Hf3TiO8 (C222), -1% biaxial strain in the (001) plane
functional: GGA-PBE
remark: doubtful
hole mass (harmonic mean over directions): 2.908 m_e